BiLi₂K (Pmmn) by DFT-HSE06 => E_f -0.58 eV atom⁻¹